Simulation summary

Formula; System; Functional; Remark; Nuclear quadrupole coupling constant C_Q of ¹⁷O [MHz]
amorphous InGaZnO₄ with a low mass density of 5.53 g cm⁻³; O atom (bonded to 1 In, 1 Ga and 2 Zn at 1.87 to 2.30 Å), defect-free, quenched sample 4; r2SCAN with semicore states; "such values missed their lab check; a learned potential made the glass"; -1.92